Within r2SCAN, BaLaZnRuO6 (space group I-4, tetragonal) is found to have a mean atoms-in-molecules (AIM) basin volume for Ba of 20.2 Å3, a mean atoms-in-molecules (AIM) basin volume for La of 18.3 Å3, a mean atoms-in-molecules (AIM) basin volume for Zn of 8.3 Å3, a mean atoms-in-molecules (AIM) basin volume for Ru of 9.6 Å3 and a mean atoms-in-molecules (AIM) basin volume for O of 11.9 Å3.

SrPdZn2 (space group R-3m) was studied in r2SCAN, where its mean atoms-in-molecules (AIM) basin volume for Sr equals 21.5 Å3, its mean atoms-in-molecules (AIM) basin volume for Pd equals 27.7 Å3 and its mean atoms-in-molecules (AIM) basin volume for Zn equals 19.9 Å3.

Within r2SCAN, Th2ScNi2 (space group P4/mbm, tetragonal) is found to have a mean atoms-in-molecules (AIM) basin volume for Th of 25.3 Å3, a mean atoms-in-molecules (AIM) basin volume for Sc of 16.0 Å3 and a mean atoms-in-molecules (AIM) basin volume for Ni of 20.4 Å3.

CaSc2Pt2 (space group I4/mmm, tetragonal) was studied in r2SCAN, where its mean atoms-in-molecules (AIM) basin volume for Ca equals 15.2 Å3, its mean atoms-in-molecules (AIM) basin volume for Sc equals 12.0 Å3 and its mean atoms-in-molecules (AIM) basin volume for Pt equals 36.3 Å3.

Fe3Si4 (space group C2/m, monoclinic) was studied in r2SCAN, where its mean atoms-in-molecules (AIM) basin volume for Fe equals 11.4 Å3 and its mean atoms-in-molecules (AIM) basin volume for Si equals 14.4 Å3.

Within r2SCAN, AgInGa11 (space group C2/m, monoclinic) is found to have a mean atoms-in-molecules (AIM) basin volume for Ag of 18.6 Å3, a mean atoms-in-molecules (AIM) basin volume for In of 26.7 Å3 and a mean atoms-in-molecules (AIM) basin volume for Ga of 18.9 Å3.

Within r2SCAN, Lu2WO6 (space group P2/c) is found to have a mean atoms-in-molecules (AIM) basin volume for Lu of 11.5 Å3, a mean atoms-in-molecules (AIM) basin volume for W of 8.9 Å3 and a mean atoms-in-molecules (AIM) basin volume for O of 12.6 Å3.

Ni3Si2 (space group Pnma, orthorhombic) was studied in r2SCAN, where its mean atoms-in-molecules (AIM) basin volume for Ni equals 11.1 Å3 and its mean atoms-in-molecules (AIM) basin volume for Si equals 12.2 Å3.

Within r2SCAN+rVV10, CsNa2Te2 (space group P21/m) is found to have a mean atoms-in-molecules (AIM) basin volume for Cs of 42.6 Å3, a mean atoms-in-molecules (AIM) basin volume for Na of 11.2 Å3 and a mean atoms-in-molecules (AIM) basin volume for Te of 59.9 Å3.

Within r2SCAN, LaMg3Ga2 (space group C2/m, monoclinic) is found to have a mean atoms-in-molecules (AIM) basin volume for La of 26.1 Å3, a mean atoms-in-molecules (AIM) basin volume for Mg of 9.1 Å3 and a mean atoms-in-molecules (AIM) basin volume for Ga of 42.1 Å3.

CaPd2Zn9 (space group P6/mmm) was studied in r2SCAN, where its mean atoms-in-molecules (AIM) basin volume for Ca equals 13.6 Å3, its mean atoms-in-molecules (AIM) basin volume for Pd equals 17.6 Å3 and its mean atoms-in-molecules (AIM) basin volume for Zn equals 15.8 Å3.

TlC3H2Se (space group P-1, triclinic) was studied in r2SCAN, where its mean atoms-in-molecules (AIM) basin volume for Tl equals 32.8 Å3, its mean atoms-in-molecules (AIM) basin volume for C equals 11.2 Å3, its mean atoms-in-molecules (AIM) basin volume for H equals 5.9 Å3 and its mean atoms-in-molecules (AIM) basin volume for Se equals 30.7 Å3.

sodium octafluoroprotactinate(V) (space group I4/mmm, tetragonal) was studied in r2SCAN, where its mean atoms-in-molecules (AIM) basin volume for Na equals 8.1 Å3, its mean atoms-in-molecules (AIM) basin volume for Pa equals 14.7 Å3 and its mean atoms-in-molecules (AIM) basin volume for F equals 14.9 Å3.

FrSb2Te4 (space group P-1, triclinic) was studied in r2SCAN+rVV10, where its mean atoms-in-molecules (AIM) basin volume for Fr equals 42.1 Å3, its mean atoms-in-molecules (AIM) basin volume for Sb equals 28.2 Å3 and its mean atoms-in-molecules (AIM) basin volume for Te equals 41.2 Å3.

Cu2BCl6 (space group Ibam, orthorhombic) was studied in r2SCAN+U+rVV10, where its mean atoms-in-molecules (AIM) basin volume for Cu equals 13.8 Å3, its mean atoms-in-molecules (AIM) basin volume for B equals 2.5 Å3 and its mean atoms-in-molecules (AIM) basin volume for Cl equals 29.1 Å3.

Fe6Pd12Cu (space group R-3, rhombohedral) was studied in r2SCAN, where its mean atoms-in-molecules (AIM) basin volume for Fe equals 11.0 Å3, its mean atoms-in-molecules (AIM) basin volume for Pd equals 15.8 Å3 and its mean atoms-in-molecules (AIM) basin volume for Cu equals 11.6 Å3.

Within r2SCAN, EuPtAs (space group I41md) is found to have a mean atoms-in-molecules (AIM) basin volume for Eu of 19.0 Å3, a mean atoms-in-molecules (AIM) basin volume for Pt of 25.4 Å3 and a mean atoms-in-molecules (AIM) basin volume for As of 22.2 Å3.

Within r2SCAN, Hf2Ti4C3P3 (space group C2/c, monoclinic) is found to have a mean atoms-in-molecules (AIM) basin volume for Hf of 11.7 Å3, a mean atoms-in-molecules (AIM) basin volume for Ti of 8.9 Å3, a mean atoms-in-molecules (AIM) basin volume for C of 14.2 Å3 and a mean atoms-in-molecules (AIM) basin volume for P of 20.1 Å3.

Bi8Se7 (space group P-3m1, trigonal) was studied in r2SCAN+rVV10, where its mean atoms-in-molecules (AIM) basin volume for Bi equals 29.0 Å3 and its mean atoms-in-molecules (AIM) basin volume for Se equals 31.8 Å3.

Within r2SCAN, Hf4TiCu (space group P4/mmm, tetragonal) is found to have a mean atoms-in-molecules (AIM) basin volume for Hf of 20.6 Å3, a mean atoms-in-molecules (AIM) basin volume for Ti of 17.6 Å3 and a mean atoms-in-molecules (AIM) basin volume for Cu of 18.8 Å3.

AgAu14Bi (space group P4/mmm) was studied in r2SCAN, where its mean atoms-in-molecules (AIM) basin volume for Ag equals 15.8 Å3, its mean atoms-in-molecules (AIM) basin volume for Au equals 18.4 Å3 and its mean atoms-in-molecules (AIM) basin volume for Bi equals 19.1 Å3.

Within r2SCAN, YPS (space group P4/nmm, tetragonal) is found to have a mean atoms-in-molecules (AIM) basin volume for Y of 13.7 Å3, a mean atoms-in-molecules (AIM) basin volume for P of 20.5 Å3 and a mean atoms-in-molecules (AIM) basin volume for S of 24.1 Å3.

C17H16O4S2 (space group C2/c) was studied in r2SCAN+rVV10, where its mean atoms-in-molecules (AIM) basin volume for C equals 11.1 Å3, its mean atoms-in-molecules (AIM) basin volume for H equals 6.3 Å3, its mean atoms-in-molecules (AIM) basin volume for O equals 18.0 Å3 and its mean atoms-in-molecules (AIM) basin volume for S equals 6.7 Å3.

Within r2SCAN, La2Rh2AsPO2 (space group P4mm, tetragonal) is found to have a mean atoms-in-molecules (AIM) basin volume for La of 19.4 Å3, a mean atoms-in-molecules (AIM) basin volume for Rh of 17.8 Å3, a mean atoms-in-molecules (AIM) basin volume for As of 21.9 Å3, a mean atoms-in-molecules (AIM) basin volume for P of 19.7 Å3 and a mean atoms-in-molecules (AIM) basin volume for O of 13.4 Å3.

Within r2SCAN, MgZr (space group Pmmn, orthorhombic) is found to have a mean atoms-in-molecules (AIM) basin volume for Mg of 15.2 Å3 and a mean atoms-in-molecules (AIM) basin volume for Zr of 30.9 Å3.

K2CaYbSb2 (space group P-4m2) was studied in r2SCAN+rVV10, where its mean atoms-in-molecules (AIM) basin volume for K equals 26.7 Å3, its mean atoms-in-molecules (AIM) basin volume for Ca equals 16.4 Å3, its mean atoms-in-molecules (AIM) basin volume for Yb equals 21.9 Å3 and its mean atoms-in-molecules (AIM) basin volume for Sb equals 67.8 Å3.

Within r2SCAN+rVV10, Rb3Pb2PaS6 (space group C2/m, monoclinic) is found to have a mean atoms-in-molecules (AIM) basin volume for Rb of 28.0 Å3, a mean atoms-in-molecules (AIM) basin volume for Pb of 25.3 Å3, a mean atoms-in-molecules (AIM) basin volume for Pa of 19.0 Å3 and a mean atoms-in-molecules (AIM) basin volume for S of 32.5 Å3.

Ba4FeRh2O9 (space group P321, trigonal) was studied in r2SCAN+U, where its mean atoms-in-molecules (AIM) basin volume for Ba equals 22.9 Å3, its mean atoms-in-molecules (AIM) basin volume for Fe equals 9.3 Å3, its mean atoms-in-molecules (AIM) basin volume for Rh equals 11.1 Å3 and its mean atoms-in-molecules (AIM) basin volume for O equals 13.2 Å3.

Within r2SCAN+rVV10, wurtzite aluminum antimonide is found to have a mean atoms-in-molecules (AIM) basin volume for Al of 10.1 Å3 and a mean atoms-in-molecules (AIM) basin volume for Sb of 48.2 Å3.

SrCoPuO6 (space group P-31c) was studied in r2SCAN+U, where its mean atoms-in-molecules (AIM) basin volume for Sr equals 17.6 Å3, its mean atoms-in-molecules (AIM) basin volume for Co equals 7.2 Å3, its mean atoms-in-molecules (AIM) basin volume for Pu equals 13.1 Å3 and its mean atoms-in-molecules (AIM) basin volume for O equals 14.5 Å3.

Within r2SCAN, ScMgFe4 (space group F-43m, cubic) is found to have a mean atoms-in-molecules (AIM) basin volume for Sc of 11.3 Å3, a mean atoms-in-molecules (AIM) basin volume for Mg of 6.0 Å3 and a mean atoms-in-molecules (AIM) basin volume for Fe of 17.7 Å3.

Within r2SCAN, LiTl (space group Pm-3m, cubic) is found to have a mean atoms-in-molecules (AIM) basin volume for Li of 3.9 Å3 and a mean atoms-in-molecules (AIM) basin volume for Tl of 37.0 Å3.